{"compound": "In5Ga2N5As2", "space_group": "R3m", "system": "at 3 GPa", "method": "PBEsol", "density of states within about 0.4 eV of the Fermi level [states/eV per atom]": 0.131}